First-principles data

We ran scalar-relativistic r2SCAN on a pair of neutral He and Ge atoms in vacuum (for the lowest state found, signed by the polarity of the germanium end) and found that its dipole moment (0.3 Å apart) is -1.00 D, its dipole moment (0.35 Å apart) is -1.16 D, its dipole moment (0.4 Å apart) is -1.36 D, its dipole moment (0.45 Å apart) is -1.60 D, its dipole moment (0.5 Å apart) is -1.86 D and its dipole moment (0.6 Å apart) is -2.24 D.
We ran ωB97M-V without VV10//ωB97X-D3(BJ) on gaseous C6F6 (name: hexafluorobenzene) and found that its dipole moment is 0.00 D and its mean static electronic polarizability is 10.7 Å³.
When gaseous BCl3(SMe2) (name: trichloro(dimethyl sulfide)boron) is calculated with ωB97M-V without VV10//ωB97X-D3(BJ), the dipole moment is 6.17 D.
When gaseous OsMe3 (name: trimethylosmium) is calculated with ωB97M-V without VV10//ωB97X-D3(BJ), the dipole moment is 0.56 D.
We ran scalar-relativistic r2SCAN on an isolated pair of neutral Mn and Ag atoms (lowest electronic state found, positive if the Ag end is positive) and found that its dipole moment (1.2 Å apart) is -0.47 D, its dipole moment (1.3 Å apart) is -0.24 D, its dipole moment (1.4 Å apart) is -0.61 D, its dipole moment (1.5 Å apart) is -0.14 D, its dipole moment (1.6 Å apart) is -0.33 D and its dipole moment (1.8 Å apart) is -0.64 D.
When gaseous Hf(CH3)Cl3 is calculated with ωB97X-D3(BJ), the dipole moment is 1.23 D.
When gaseous Sb(SiH3)2 (name: bis(silyl)antimony) is calculated with ωB97M-V without VV10//ωB97X-D3(BJ), the dipole moment is 0.16 D.
When gaseous Mo(CH3O)(OH)Cl4 is calculated with ωB97X-D3(BJ), the dipole moment is 2.38 D.